Calculated properties

Ba3Ir4B4 in #139 by r2SCAN+rVV10 => volume 22 A^3/atom
GaAl4Se8 in #216 by r2SCAN+rVV10 => volume 22 A^3/atom
Cu16MnB15S32 in #81 by r2SCANh => volume 14 A^3/atom
Hf3GaC2 in #194 by r2SCAN => volume 15 A^3/atom
RbSc2SnO2 in #164 by r2SCAN => volume 18 A^3/atom
La4Pd2ThTe8 in #82 by r2SCAN+rVV10 => volume 31 A^3/atom
Ta3Ru8Al3Sn2 in #123 by r2SCAN+rVV10 => volume 15 A^3/atom
In2Mo3O12 in Pbcn by HSE06 => volume 19 A^3/atom